Formula, Space group, Case, Method, Remark, Result
Si2OS3, I41/acd, -, "a learned potential, on a structure that the potential relaxed and DFT didn't", -, "volume by a learned potential, on a structure that it relaxed and DFT didn't 22.34 Å³ per atom; formation energy by a learned potential, on a structure that it relaxed and DFT didn't -1.331 eV per atom; energy above rivals by a learned potential, on a structure that it relaxed and DFT didn't 57 meV per atom"
GaNi3Mn2, "C2/m, no. 12", -, DFT-r2SCAN, -, energy of formation -0.34 eV per atom
SnCd8Ag2La, "I41/amd, no. 141", "(100) surface plane, slab: large", RPBE, relaxed again to a volume 8% larger than its try's, adsorption energy of H by RPBE 0.09 eV; adsorption energy of CO by RPBE -0.57 eV; adsorption energy of H less that of CO by RPBE 0.66 eV
TiSiSe, "P4/nmm, no. 129", -, r2SCAN+rVV10, -, density 5.28 g/cm³; cohesive energy 5.12 eV/atom; states at Fermi level 0.129 per eV per atom
Zr2Sn, Pnma, (112) surface, DFT-r2SCAN, -, work function 3.91 eV
SnIr2Ti2S, "I-42d, no. 122", -, DFT-r2SCAN, -, density 9.79 g/cm³; energy above competing phases 258 meV/atom; cohesive energy 5.72 eV/atom
ordered SnSe0.5S1.5, "R-3m, no. 166", -, r2SCAN+rVV10, -, volume 24.1 Å³ per atom
GaHg2CuS4, "I-42m, no. 121", "neutral copper vacancy (V_Cu), in the copper-rich limit", DFT-r2SCAN, -, defect formation energy 0.85 eV
Ni2Li2B, "P4/mbm, no. 127", -, DFT-r2SCAN, -, volume 10.9 Å³ per atom
LuLaB2O6, "P-1, no. 2", -, DFT-r2SCAN, -, net moment 0.00 μB per atom
Rh2Ni3Ca, "P6/mmm, no. 191", -, DFT-r2SCAN, -, density 7.85 g/cm³; cohesive energy 4.58 eV/atom; states at Fermi level 1.154 per eV per atom
Nb6AlPb, Pmma, -, DFT-r2SCAN, -, volume 19.4 Å³ per atom
IrRhP, "P4/nmm, no. 129", (210) surface plane, DFT-r2SCAN, -, surface energy 2.15 J/m²
Ag4(SO4)Te, P213, -, r2SCANh, -, net moment 0.00 μB per atom
In16PbSe7S16, "C2, no. 5", -, DFT-HSE06, -, computed band gap 1.94 eV
In7Li3P8, "I-4m2, no. 119", -, r2SCAN+rVV10, -, net moment 0.00 μB per atom
LiAsF6, R-3, -, DFT-r2SCAN, -, energy of formation -2.56 eV per atom
Mn7SiSb2, "I4mm, no. 107", -, DFT-r2SCAN, -, largest atomic moment 4.15 μB; magnetisation 0.18 T; size of the spin polarisation at Fermi level 51 %; lead of parallel spins over the best other order -134 meV per magnetic atom
Zn9Ir15Co8, "P3m1, no. 156", -, DFT-r2SCAN, -, energy of formation -0.09 eV per atom
CaScNiGa3, I-4m2, -, DFT-r2SCAN, -, net moment 0.00 μB per atom
Zn12Ir3Ru, "P-6m2, no. 187", (11-20) surface plane, DFT-r2SCAN, -, surface energy 1.24 J/m²
Ge2As2Te5, "P-3m1, no. 164", (0001) surface plane, band alignment in G0W0 (on r2SCAN's bands), -, ionisation energy by G0W0 5.08 eV; electron affinity by G0W0 at the most stable face 4.64 eV
HgPbK2S4, "I-42m, no. 121", -, r2SCAN+rVV10, -, energy of formation -0.75 eV per atom
orthorhombic In2Ba2O5, -, -, r2SCAN+U, -, shear modulus 42 GPa; Young's modulus 111 GPa